Computed values

formula  case  theory  remark  quadrupole coupling C_Q of ¹¹⁵In [MHz]
amorphous In-Ga-Zn-O (In:Ga:Zn = 4:1:1)  In atom (bonded to 5 O; to 6 O without the defect; 3.47 Å from the defect) at interstitial H (charge -1; as H on metal; nearest metals In at 1.8 Å, In at 3.1 Å, In at 3.4 Å, In at 3.5 Å and In at 3.5 Å)  LAK on r²SCAN geometries  such values missed their lab check, which had only other elements; a learned potential made the glass; usually not the lowest form at this charge  207